Computed values

crystal	case	method	remark	overall energy barrier without zero-point correction [eV]
outward diffusion of F at the Si/Ti-terminated C54-TiSi2(131) surface	axes a < b < c, the most weakly bound atom of an adsorbed layer of 9.5 F atoms/nm² (7 per cell), with the others left on the surface, from its most stable site up to 2.15 Å deep to that on the surface	BEEF-vdW on rescaled rev-vdW-DF2 geometries	not checked against measurements; metastable, as a structure with a displaced host atom lies over 1 eV lower; the saddle leads to a state with another adatom moved	0.04